DFT results

Task: estimate the PBEsol on HSE06 geometries result for Hf on Al's site next to Ti on Al's site in wurtzite AlN (P63mc) (charge -1, spin 3/2, about C1 symmetry, nucleus: Al with 4 N at 1.82 to 1.91 Å, 3.18 Å from the atom with the most spin) (remark: the ground state is unsure).
Answer: quadrupole coupling eQVzz/h of ²⁷Al -4.16 MHz and net spin on the atom (in its Voronoi cell) 0.014 electrons